Compound, System, Functional, Relative enthalpy ΔH vs. the Pm-3m polymorph [meV/atom]
rhombohedral barium titanium oxide, at a pressure of 4 GPa, PBE, -6.64